Computed values

Task: estimate the B1WC result for rhombohedral InHgAsS [R3m] (remark: doubtful: the run may have ended in a false, metastable or unconverged electronic or spin state).
Answer: calculated energy gap 0.00 eV

Task: estimate the DD-r2SCANH result for Sr2SnH8 [C2/m] (+1% biaxial strain in the (001) plane).
Answer: calculated energy gap 4.02 eV